Simulation summary

| compound | symmetry | case | functional | remark | result |
|---|---|---|---|---|---|
| lithium platinum phosphide (Li2Pt3P) | P4_332, No. 212 | (111) surface plane | r2SCAN | on the Li2Pt3P side of (111), with the saddle 0.66 eV below the gas | r2SCAN E_act for surface dissociation of H2O (gas-phase initial state) 0.00 eV |
| Mg7HfSn7GeF48 | R3, No. 146 | - | HSE06 | - | calculated energy gap including spin-orbit interaction 4.79 eV |